Computed values

Zn-containing Σ = 17 (530)[001] symmetrical tilt boundary in BCC Mo, solute in place of Mo, solute density per area 3.46 nm⁻² | LAK + Landauer transport (remark: the same calculation in r2SCAN missed its lab check on pure metals' clean boundaries; may not be converged) | change in specific resistance relative to the clean grain boundary -0.014 fΩ m² | RA product 0.922 fΩ m² | mean electron reflectivity 51.6 % | area-normalised Landauer conductance, G/A 0.5596 ×10¹⁵ S/m²
Zn at the Σ11 (113)[1-10] symmetric tilt grain boundary in fcc Cu, substituting for Cu, 1.18 solute atoms per nm² | LAK + Landauer transport (remark: the same calculation in r2SCAN missed its lab check on pure metals' clean boundaries; may not be converged) | change in specific resistance relative to the clean grain boundary 0.0013 fΩ m² | RA product 0.0683 fΩ m² | mean electron reflectivity 7.18 % | area-normalised Landauer conductance, G/A 1.051 ×10¹⁵ S/m²